Relaxed structures from a DFT study of SiHCl3 adsorbed on Ni/Si-terminated NiSi(111) precovered with 1.9 Me-amd per nm²

They can include metastable forms and reference structures, such as a clean host or a free molecule. Learned potentials proposed many of the starting structures, and made any amorphous part.

A slab (C12Cl3H28N6Ni56Si65), relaxed in rev-vdW-DF2 with the first 68 atoms held:
170
Lattice="12.7812 0 0 -2.3901 12.0786 0 0 0 27.5" pbc="T T F"
Si 12.391 1.375 6
Si 5.402 4.395 6
Si 11.196 7.415 6
Si 4.207 10.434 6
Ni 7.761 0.351 6.214
Ni 0.773 3.371 6.214
Ni 6.566 6.391 6.214
Ni -0.422 9.41 6.214
Si 2.795 2.331 6.349
Si 8.588 5.351 6.349
Si 1.6 8.37 6.349
Si 7.393 11.39 6.349
Si 8.068 2.721 6.425
Si 1.08 5.741 6.425
Si 6.873 8.76 6.425
Si -0.115 11.78 6.425
Ni 10.09 1.681 6.56
Ni 3.102 4.701 6.56
Ni 8.895 7.72 6.56
Ni 1.907 10.74 6.56
Si 5.46 0.657 6.774
Si 11.253 3.677 6.774
Si 4.265 6.697 6.774
Si 10.058 9.716 6.774
Ni 4.741 2.824 7.511
Ni 10.534 5.844 7.511
Ni 3.546 8.863 7.511
Ni 9.339 11.883 7.511
Ni 1.213 1.257 7.78
Ni 7.006 4.277 7.78
Ni 0.018 7.296 7.78
Ni 5.811 10.316 7.78
Si 7.483 0.404 8.517
Si 0.494 3.424 8.517
Si 6.288 6.444 8.517
Si -0.7 9.463 8.517
Ni 8.646 2.4 8.731
Ni 1.658 5.42 8.731
Ni 7.451 8.439 8.731
Ni 0.463 11.459 8.731
Si 10.668 1.36 8.866
Si 3.16 1.75 8.942
Si 3.68 4.38 8.866
Si 8.953 4.77 8.942
Si 9.473 7.399 8.866
Si 1.965 7.789 8.942
Si 2.485 10.419 8.866
Si 7.758 10.809 8.942
Ni 5.182 0.71 9.077
Ni 10.975 3.73 9.077
Ni 3.987 6.749 9.077
Ni 9.78 9.769 9.077
Si 6.345 2.706 9.291
Si -0.643 5.725 9.291
Si 5.15 8.745 9.291
Si -1.838 11.765 9.291
Ni -0.166 1.853 10.028
Ni 5.627 4.873 10.028
Ni -1.362 7.892 10.028
Ni 4.432 10.912 10.028
Ni 9.087 0.286 10.296
Ni 2.099 3.306 10.296
Ni 7.892 6.325 10.296
Ni 0.904 9.345 10.296
Si 8.368 2.453 11.033
Si 1.38 5.472 11.033
Si 7.173 8.492 11.033
Si 0.185 11.512 11.033
Ni 3.737 1.447 11.243
Ni 9.529 4.467 11.249
Ni 8.335 10.477 11.218
Ni 2.535 7.493 11.288
Si 5.749 0.373 11.403
Si 11.511 3.387 11.407
Si 4.531 6.407 11.417
Si 10.372 9.427 11.428
Si 2.876 9.828 11.426
Si 11.015 0.773 11.47
Si 4.036 3.805 11.457
Si 9.849 6.802 11.5
Ni 6.041 2.729 11.555
Ni -0.915 5.744 11.607
Ni 4.907 8.757 11.573
Ni -2.121 11.787 11.577
Si 1.461 1.698 11.73
Si 7.263 4.718 11.743
Si 0.239 7.771 11.767
Si 6.042 10.81 11.769
Ni 0.642 3.879 12.582
Ni 6.459 6.906 12.575
Ni -0.471 9.962 12.613
Ni 7.606 0.913 12.653
Ni 2.928 5.329 12.848
Ni 8.732 8.373 12.826
Ni 1.786 11.377 12.783
Ni 9.932 2.324 12.865
Si 3.394 1.329 13.637
Ni 3.467 9.337 13.605
Si 7.954 10.42 13.595
Ni 11.481 0.413 13.692
Ni 4.466 3.42 13.703
Si 9.201 4.41 13.652
Si 2.157 7.364 13.673
Ni 10.384 6.466 13.757
Ni 1.067 1.484 13.872
Si 6.487 2.454 13.88
Ni 6.864 4.649 13.883
Ni 5.626 10.779 13.941
Si 11.893 2.684 14.002
Si -0.147 5.564 14.025
Si 4.872 5.725 14.022
Ni -0.11 7.799 13.96
Si 5.691 8.558 13.982
Si 10.672 8.85 13.996
Si -1.794 11.342 13.973
Si 2.234 3.576 14.212
Si 8.103 6.652 14.227
Si 1.292 9.692 14.229
Si 3.539 11.604 14.176
Si 9.292 0.545 14.262
N 11.935 3.455 15.59
N 4.952 6.547 15.582
C 0.165 4.544 15.722
C 5.991 7.615 15.699
N 1.531 3.989 15.766
N 7.352 7.058 15.762
N 1.228 10.286 15.979
N 3.027 11.832 15.952
H 7.247 0.725 16.237
H 10.219 2.479 16.275
H 3.225 5.614 16.297
H -0.137 8.729 16.281
H 10.136 4.243 16.437
H 11.73 0.485 16.494
C 10.819 3.372 16.514
C 3.858 6.481 16.537
H 3.206 7.379 16.496
C 1.973 11.254 16.552
H 4.735 9.052 16.735
C 6.285 0.624 16.76
H 2.87 2.77 16.823
H -1.067 5.958 16.825
H 6.477 9.376 16.832
C 0.212 9.627 16.814
H 5.853 1.631 16.883
C -0.09 5.46 16.916
H 8.737 5.963 16.89
H 0.686 6.24 16.928
C 5.721 8.579 16.853
C 1.902 3.271 16.983
C 7.752 6.437 17.02
H -0.668 10.27 16.976
H 1.155 2.498 17.244
H 7.034 5.655 17.333
Cl 9.247 9.799 17.407
H 11.158 3.287 17.56
H 4.227 6.369 17.57
H 6.492 0.18 17.744
Si 9.112 11.814 17.747
H 2.016 3.954 17.843
H 7.842 7.178 17.832
H 5.758 8.087 17.839
H 0.625 9.314 17.785
H -0.059 4.923 17.879
C 1.599 11.704 17.942
H 4.315 0.654 18.124
H 0.514 11.662 18.084
Cl 9.651 0.149 18.538
H 2.061 11.061 18.71
Cl 0.149 0.254 19.146
